DFT results

Calculations on Co2Al2Ge (P-3m1) with DFT-HSE06 yield a lowest optical phonon at the zone centre (negative if imaginary) of 164.3 cm⁻¹.
With MACE-MPA-0 (machine-learned potential), we obtain for MgLaZnIn (F-43m) a lowest optical phonon at the zone centre (negative if imaginary) of 93.37 cm⁻¹.
With DFT-HSE06, we obtain for Cd4MgSe2Te3 (Imm2) a lowest optical phonon at the zone centre (negative if imaginary) of 31.08 cm⁻¹.
Calculations on Cd2GeSiSb4 (I-4) (at 3 GPa) with DFT-r2SCAN yield a lowest optical phonon at the zone centre (negative if imaginary) of 30.40 cm⁻¹.
With DFT-r2SCAN, we obtain for Cs2AcLaTeS3 (Pm) a lowest optical phonon at the zone centre (negative if imaginary) of 32.67 cm⁻¹, a mean electronic relative permittivity of 4.550 and a long-wavelength refractive index (mean over directions) of 2.133.
With MACE-MPA-0 (machine-learned potential), we obtain for Na2CoSnI6 (R3) a lowest optical phonon at the zone centre (negative if imaginary) of 33.78 cm⁻¹.
Calculations on TaS4 (P4/mcc) with PET-OMAD-S (machine-learned potential) yield a lowest optical phonon at the zone centre (negative if imaginary) of 93.15 cm⁻¹.
Calculations on MgCd2HgSeTe3 (Cm) with PET-OMat-S (machine-learned potential) yield a lowest optical phonon at the zone centre (negative if imaginary) of 25.68 cm⁻¹.
Calculations on TaO (P4/nmm) (same cell size and shape as VO) with DFT-HSE06 yield a lowest optical phonon at the zone centre (negative if imaginary) of 178.9 cm⁻¹.
With DFT (LDA), we obtain for NiCu2 (P-3m1) a lowest optical phonon at the zone centre (negative if imaginary) of 111.0 cm⁻¹.
With DFT-HSE06, we obtain for Ag2Pd3Zn (P4/mmm) a lowest optical phonon at the zone centre (negative if imaginary) of 79.47 cm⁻¹.
With DFT-PBEsol, we obtain for ZrTiCu (P4/mmm) a lowest optical phonon at the zone centre (negative if imaginary) of 94.59 cm⁻¹.